LiCa2PSe (P4/mmm) was studied in LAK, where its average electron effective mass equals 0.27 m_e.